DFT results

r2SCAN+rVV10 gives MgCp2 adsorbed on bare C54-TiSi2(001) (molecularly adsorbed at 0.64 per nm²) (remark: partly dissociated, with a bond stretched by over 18%; the thin slab distorts; the surface is metastable, as it has a lower form) a shortest bond from adsorbate Mg to surface Ti of 3.24 Å, a shortest bond from adsorbate Mg to surface Si of 2.87 Å, a shortest bond from adsorbate C to surface Ti of 2.40 Å, a shortest bond from adsorbate H to surface Ti of 2.20 Å, a largest-magnitude change in Mg-C bond length on adsorption (signed) of 0.976 Å and a largest change in carbon-carbon bond length on adsorption of -0.024 Å.